Computed values

Calculations on AcBrClF (R3m) with r2SCAN+rVV10 yield an EFG V_zz (Ac) of 37.6 ×10²¹ V/m², a quadrupole asymmetry parameter for actinium of 0.00, an EFG V_zz (Br) of 0.98 ×10²¹ V/m², a quadrupole asymmetry parameter for bromine of 0.00, a size of the Br NMR quadrupolar coupling C_Q of 7.31 MHz and a highest nuclear quadrupole resonance frequency of bromine of 3.66 MHz.
Calculations on Ca5Ag3 (P6_3/mcm) with DFT-r2SCAN yield an EFG V_zz (Ag) of 2.63 ×10²¹ V/m² and a quadrupole asymmetry parameter for silver of 0.39.
With DFT-r2SCAN, we obtain for Ba2MgAu3 (Fmmm) an EFG V_zz (Mg) of 2.34 ×10²¹ V/m², a quadrupole asymmetry parameter for magnesium of 0.01, a size of the Mg NMR quadrupolar coupling C_Q of 11.3 MHz and a highest nuclear quadrupole resonance frequency of magnesium of 3.38 MHz.
With r2SCAN+rVV10, we obtain for Cu2MgGeTe4 (I-42m) an EFG V_zz (Te) of 46.4 ×10²¹ V/m² and a quadrupole asymmetry parameter for tellurium of 0.02.
Calculations on Sr2MnScSe5 (Cmc21) with r2SCAN+rVV10 yield an EFG V_zz (Mn) of -1.26 ×10²¹ V/m², a quadrupole asymmetry parameter for manganese of 0.94, a size of the Mn NMR quadrupolar coupling C_Q of 10.1 MHz, a highest nuclear quadrupole resonance frequency of manganese of 2.69 MHz, an EFG V_zz (Sc) of 1.02 ×10²¹ V/m² and a quadrupole asymmetry parameter for scandium of 0.93.
Calculations on LaFeGa2 (Cmmm) with DFT-r2SCAN yield an EFG V_zz (La) of 6.51 ×10²¹ V/m², a quadrupole asymmetry parameter for lanthanum of 0.30, a size of the La NMR quadrupolar coupling C_Q of 32.4 MHz, a highest nuclear quadrupole resonance frequency of lanthanum of 6.89 MHz, an EFG V_zz (Fe) of -6.46 ×10²¹ V/m² and a quadrupole asymmetry parameter for iron of 0.11.
With r2SCAN+U, we obtain for Cs2KMnF6 (I4/mmm) an EFG V_zz (Cs) of 2.80 ×10²¹ V/m², a quadrupole asymmetry parameter for cesium of 0.00, a size of the Cs NMR quadrupolar coupling C_Q of 0.232 MHz, a highest nuclear quadrupole resonance frequency of cesium of 0.050 MHz, an EFG V_zz (K) of -1.28 ×10²¹ V/m² and a quadrupole asymmetry parameter for potassium of 0.00.
Calculations on tetragonal silicon(IV) sulfide (I-42d) with DFT-r2SCAN yield an EFG V_zz (Si) of 0.73 ×10²¹ V/m², a quadrupole asymmetry parameter for silicon of 0.00, an EFG V_zz (S) of -13.5 ×10²¹ V/m², a quadrupole asymmetry parameter for sulfur of 0.88, a size of the S NMR quadrupolar coupling C_Q of 22.7 MHz and a highest nuclear quadrupole resonance frequency of sulfur of 12.8 MHz.
Calculations on MgFe2Cr3O8 (Cm) with r2SCAN+U yield an EFG V_zz (Mg) of -0.147 ×10²¹ V/m², a quadrupole asymmetry parameter for magnesium of 0.04, a size of the Mg NMR quadrupolar coupling C_Q of 0.709 MHz and a highest nuclear quadrupole resonance frequency of magnesium of 0.213 MHz.
With DFT-r2SCAN, we obtain for HoMn4Al8 (I4/mmm) an EFG V_zz (Mn) of -3.11 ×10²¹ V/m², a quadrupole asymmetry parameter for manganese of 0.42, a size of the Mn NMR quadrupolar coupling C_Q of 24.8 MHz and a highest nuclear quadrupole resonance frequency of manganese of 7.21 MHz.
With DFT-r2SCAN, we obtain for SrEuZrTiO6 (F-43m) an EFG V_zz (Sr) of 0.00 ×10²¹ V/m², an EFG V_zz (Eu) of 0.00 ×10²¹ V/m², an EFG V_zz (Zr) of 0.00 ×10²¹ V/m², an EFG V_zz (Ti) of 0.00 ×10²¹ V/m², an EFG V_zz (O) of 0.80 ×10²¹ V/m² and a quadrupole asymmetry parameter for oxygen of 0.80.
With DFT-r2SCAN, we obtain for Sr2Zn3As2O2 (I4/mmm) an EFG V_zz (Sr) of 1.58 ×10²¹ V/m², a quadrupole asymmetry parameter for strontium of 0.00, a size of the Sr NMR quadrupolar coupling C_Q of 11.6 MHz, a highest nuclear quadrupole resonance frequency of strontium of 1.94 MHz, an EFG V_zz (As) of 2.19 ×10²¹ V/m² and a quadrupole asymmetry parameter for arsenic of 0.00.
Calculations on MgFe2Mo2O8Cl2 (C2/m) with r2SCAN+U yield an EFG V_zz (Mg) of 1.54 ×10²¹ V/m², a quadrupole asymmetry parameter for magnesium of 0.57, a size of the Mg NMR quadrupolar coupling C_Q of 7.43 MHz, a highest nuclear quadrupole resonance frequency of magnesium of 2.11 MHz, an EFG V_zz (Fe) of 17.0 ×10²¹ V/m² and a quadrupole asymmetry parameter for iron of 0.53.
Calculations on Ni6SnS2 (I4mm) with DFT-r2SCAN yield an EFG V_zz (Sn) of 0.37 ×10²¹ V/m² and a quadrupole asymmetry parameter for tin of 0.08.
With DFT-r2SCAN, we obtain for Zr3InN (R-3c) an EFG V_zz (Zr) of -14.2 ×10²¹ V/m², a quadrupole asymmetry parameter for zirconium of 0.09, a size of the Zr NMR quadrupolar coupling C_Q of 60.4 MHz, a highest nuclear quadrupole resonance frequency of zirconium of 18.1 MHz, an EFG V_zz (In) of -3.88 ×10²¹ V/m² and a quadrupole asymmetry parameter for indium of 0.00.
Calculations on CaCuIn3 (I4mm) with DFT-r2SCAN yield an EFG V_zz (Ca) of 1.43 ×10²¹ V/m², a quadrupole asymmetry parameter for calcium of 0.00, a size of the Ca NMR quadrupolar coupling C_Q of 1.41 MHz, a highest nuclear quadrupole resonance frequency of calcium of 0.302 MHz, an EFG V_zz (Cu) of -2.03 ×10²¹ V/m² and a quadrupole asymmetry parameter for copper of 0.00.